First-principles data

Sr2LaAlO5 [No. 46], site: Sr2 by an estimate of Ce³⁺'s light (r2SCAN+U ΔSCF and a learned potential's force constants, scaled to measurement) => estimated Ce³⁺ 5d→4f emission energy 2.27 eV
Na3Ga3As4O12 [No. 219] by HSE => theoretical min. direct gap 5.32 eV